Computed values

At the r2SCAN level, the (110) surface of MnCo5Al6 (Cmmm) shows a surface energy of 2.32 J/m².